Computed values

r2SCAN+SOC predicts that CaLaON (No. 57) has a spin-splitting energy ΔE (VB) of 0.00 meV, a valence-band spin-splitting constant of 0.00 eV Å, a spin splitting Δ_CB of 0.00 meV and a conduction-band spin-splitting coefficient α of 0.00 eV Å.
r2SCAN+SOC predicts that Mg₃Hf₂ZrN₆ (No. 12) has a spin-splitting energy ΔE (VB) of 0.00 meV, a valence-band spin-splitting constant of 0.00 eV Å, a spin splitting Δ_CB of 0.00 meV and a conduction-band spin-splitting coefficient α of 0.00 eV Å.
r2SCAN+SOC predicts that Na3PaF8 (Pm-3m) has a spin-splitting energy ΔE (VB) of 0.00 meV, a valence-band spin-splitting constant of 0.00 eV Å, a spin splitting Δ_CB of 0.00 meV and a conduction-band spin-splitting coefficient α of 0.00 eV Å.
r2SCAN+SOC gives Na₂Mg₂O₃ (No. 14) a spin-splitting energy ΔE (VB) of 0.00 meV, a valence-band spin-splitting constant of 0.00 eV Å, a spin splitting Δ_CB of 0.00 meV and a conduction-band spin-splitting coefficient α of 0.00 eV Å.
r2SCAN+SOC predicts that RbNaZn₂P₂ (No. 164) has a spin-splitting energy ΔE (VB) of 0.00 meV, a valence-band spin-splitting constant of 0.00 eV Å, a spin splitting Δ_CB of 0.00 meV and a conduction-band spin-splitting coefficient α of 0.00 eV Å.
r2SCAN+SOC gives NbTeS₄ (No. 2) a spin-splitting energy ΔE (VB) of 0.00 meV, a valence-band spin-splitting constant of 0.00 eV Å, a spin splitting Δ_CB of 0.00 meV and a conduction-band spin-splitting coefficient α of 0.00 eV Å.
r2SCAN+SOC gives Tl₂SrMgF₆ (No. 12) a spin-splitting energy ΔE (VB) of 0.00 meV, a valence-band spin-splitting constant of 0.00 eV Å, a spin splitting Δ_CB of 0.00 meV and a conduction-band spin-splitting coefficient α of 0.00 eV Å.
r2SCAN+SOC predicts that Tl₂AgPSe₄ (No. 82) has a spin-splitting energy ΔE (VB) of 0.00 meV, a valence-band spin-splitting constant of 0.07 eV Å and a spin splitting Δ_CB of 83 meV.
r2SCAN+SOC gives Sr₂ScTaO₆ (No. 12) a spin-splitting energy ΔE (VB) of 0.00 meV, a valence-band spin-splitting constant of 0.00 eV Å, a conduction-band split-off energy of 0.24 eV, a spin splitting Δ_CB of 0.00 meV and a conduction-band spin-splitting coefficient α of 0.00 eV Å.
r2SCAN+SOC predicts that KTlMgF₄ (No. 107) has a spin-splitting energy ΔE (VB) of 2 meV, a spin splitting Δ_CB of 1 meV and a conduction-band spin-splitting coefficient α of 0.10 eV Å.
r2SCAN+SOC gives K₂Pb₂Te₂Se (No. 12) a spin-splitting energy ΔE (VB) of 0.00 meV, a valence-band spin-splitting constant of 0.00 eV Å, a spin splitting Δ_CB of 0.00 meV and a conduction-band spin-splitting coefficient α of 0.00 eV Å.
r2SCAN+SOC predicts that RbHB₂P₂O₉ (No. 14) has a spin-splitting energy ΔE (VB) of 0.00 meV, a valence-band spin-splitting constant of 0.00 eV Å, a spin splitting Δ_CB of 0.00 meV and a conduction-band spin-splitting coefficient α of 0.00 eV Å.
r2SCAN+SOC gives CsMgPS₄ (No. 11) a spin-splitting energy ΔE (VB) of 0.00 meV, a valence-band spin-splitting constant of 0.00 eV Å, a spin splitting Δ_CB of 0.00 meV and a conduction-band spin-splitting coefficient α of 0.00 eV Å.
r2SCAN+SOC predicts that sodium hydrogen cyanamide (No. 57) has a spin-splitting energy ΔE (VB) of 0.00 meV, a valence-band spin-splitting constant of 0.00 eV Å, a spin splitting Δ_CB of 0.00 meV and a conduction-band spin-splitting coefficient α of 0.00 eV Å.
r2SCAN+SOC predicts that MgZn₂BeO₄ (No. 121) has a spin-splitting energy ΔE (VB) of 0.00 meV and a spin splitting Δ_CB of 0.00 meV.
r2SCAN+SOC predicts that Cs₂ZnS₂ (No. 72) has a spin-splitting energy ΔE (VB) of 0.00 meV, a valence-band spin-splitting constant of 0.00 eV Å, a spin splitting Δ_CB of 0.00 meV and a conduction-band spin-splitting coefficient α of 0.00 eV Å.
r2SCAN+SOC predicts that palladium(II) hexafluoroantimonate (No. 2) has a spin-splitting energy ΔE (VB) of 0.00 meV, a valence-band spin-splitting constant of 0.00 eV Å, a spin splitting Δ_CB of 0.00 meV and a conduction-band spin-splitting coefficient α of 0.00 eV Å.
r2SCAN+SOC gives NaMg₂InF₈ (No. 65) a spin-splitting energy ΔE (VB) of 0.00 meV, a valence-band spin-splitting constant of 0.00 eV Å, a spin splitting Δ_CB of 0.00 meV and a conduction-band spin-splitting coefficient α of 0.00 eV Å.
r2SCAN+SOC gives C7H5BrO2 (P21/c) a spin-splitting energy ΔE (VB) of 0.00 meV, a valence-band spin-splitting constant of 0.00 eV Å, a spin splitting Δ_CB of 0.00 meV and a conduction-band spin-splitting coefficient α of 0.00 eV Å.
r2SCAN+SOC predicts that Sr₃GeTe₄ (No. 31) has a spin-splitting energy ΔE (VB) of 120 meV and a spin splitting Δ_CB of 0.00 meV.
r2SCAN+SOC gives K₂Sc₂TiS₆ (No. 12) a spin-splitting energy ΔE (VB) of 0.00 meV, a valence-band spin-splitting constant of 0.00 eV Å, a spin splitting Δ_CB of 0.00 meV and a conduction-band spin-splitting coefficient α of 0.00 eV Å.
r2SCAN+SOC predicts that KLaCdO₃ (No. 11) has a spin-splitting energy ΔE (VB) of 0.00 meV, a valence-band spin-splitting constant of 0.00 eV Å, a spin splitting Δ_CB of 0.00 meV and a conduction-band spin-splitting coefficient α of 0.00 eV Å.
r2SCAN+SOC gives K₄CrO₄(NO₃)₂ (No. 14) a spin-splitting energy ΔE (VB) of 0.00 meV, a valence-band spin-splitting constant of 0.00 eV Å, a spin splitting Δ_CB of 0.00 meV and a conduction-band spin-splitting coefficient α of 0.00 eV Å.
r2SCAN+SOC gives Li₄SiSe₄ (No. 63) a spin-splitting energy ΔE (VB) of 0.00 meV, a valence-band spin-splitting constant of 0.00 eV Å, a spin splitting Δ_CB of 0.00 meV and a conduction-band spin-splitting coefficient α of 0.00 eV Å.
r2SCAN+SOC gives C₁₂H₁₇ClFNO (No. 4) a spin-splitting energy ΔE (VB) of 0.00 meV and a spin splitting Δ_CB of 0.00 meV.
r2SCAN+SOC predicts that aluminum metaphosphate (No. 9) has a spin-splitting energy ΔE (VB) of 0.00 meV and a spin splitting Δ_CB of 0.00 meV.
r2SCAN+SOC predicts that Li₂PdTeO₆ (No. 146) has a spin-splitting energy ΔE (VB) of 40 meV and a spin splitting Δ_CB of 17 meV.
r2SCAN+SOC gives ZrSnSe₄ (No. 44) a spin-splitting energy ΔE (VB) of 59 meV and a spin splitting Δ_CB of 20 meV.
r2SCAN+SOC gives Ba₃Lu₄O₉ (No. 155) a spin-splitting energy ΔE (VB) of 0.00 meV and a spin splitting Δ_CB of 0.00 meV.
r2SCAN+SOC predicts that C₁₀H₁₃NO₆ (No. 1) has a spin-splitting energy ΔE (VB) of 0.00 meV and a spin splitting Δ_CB of 0.00 meV.
r2SCAN+SOC gives AsP₅ (No. 8) a spin-splitting energy ΔE (VB) of 5 meV, a spin splitting Δ_CB of 0.00 meV and a conduction-band spin-splitting coefficient α of 0.16 eV Å.
r2SCAN+SOC gives Na₂AgRhBr₆ (No. 146) a spin-splitting energy ΔE (VB) of 7 meV, a valence-band spin-splitting constant of 0.12 eV Å and a spin splitting Δ_CB of 0.00 meV.